Calculated properties

GGA-PBEsol predicts that ZnAg₂Sc(001) surface (Cmcm) (9.2 Å thin film) has a work function of 4.25 eV. r2SCAN+D3(BJ) predicts that a nanosheet of Mo₂TiS₅Se (Cm) (1 monolayer) has a formation energy per atom of -1.00 eV atom⁻¹. r²SCAN predicts that Zn₄MgSe₄Te(010) surface (Cm) (8.2 Å thin film) has an E_vac − E_VBM of 5.94 eV. r²SCAN gives Na at the Ca position (Na_{Ca}) in PbCaSr (Pnma) (25% Na substitution) a unit-cell parameter a of 8.527 Å, a b-axis lattice constant of 5.055 Å, a lattice parameter c of 9.879 Å, a mean distance between the dopant and its 4 nearest neighbours of 3.272 Å and a volume change per atom of -0.666 %. HSE gives AlAu₂Zr(110) surface (Fm3̄m) (7.0 Å thin film) a DOS within ~0.2 eV of E_F of 0.610 states/eV per atom. r²SCAN gives Cd substituting for Zn (site 1 of 3) in HgZnTe2 (P1) (1 in 6) a unit-cell parameter a of 4.490 Å, a b-axis lattice constant of 7.384 Å, a lattice parameter c of 11.95 Å, a mean distance between the dopant and its 4 nearest neighbours of 2.817 Å and a volume change per atom of 1.812 %. OFR2 gives Ga at the Zn position (Ga_{Zn}) in ordered Hg₀.₅Zn₀.₅S (I4̄2d) (1 out of 8) (remark: doubtful: it includes the strain energy of another functional's geometry) a substitution energy of 0.80 eV. r²SCAN predicts that Ga at the Al position (Ga_{Al}) in SnAl₂Ag₉ (P4/mmm) (1 out of 4) has a DOS within ~0.4 eV of E_F of 0.289 states/eV per atom. GGA-PBEsol predicts that a neutral Si vacancy in Co3Al3Si (R-3m) (28-atom cell) has a DOS within ~0.4 eV of E_F of 0.546 states/eV per atom, a spin polarization near the Fermi level of 7.33 %, a total spin magnetic moment of the cell of 2.359 μB and a largest local magnetic moment (spin contribution) of 0.216 μB. DD-r2SCANH predicts that As at the Si position (As_{Si}) (site 2 of 5) in GeSi₅ (P6̄m2) (1 out of 40) has a computed energy gap between occupied and unoccupied states of 0.000 eV. r²SCAN predicts that rhombohedral Co₁₇Y₂ has a unit-cell parameter a of 8.265 Å and a lattice parameter c of 12.10 Å. In experiments on it, a = 8.344, c = 12.192 Å (Th2Zn17 type). PET-OMat-S (machine-learned potential) predicts that a neutral vacant P site (Va_{P}) (site 1 of 4) in ordered In₀.₂₅Al₀.₇₅P (R3m) (vs. pure elements, 32 atoms/cell) has an E_form of 1.95 eV.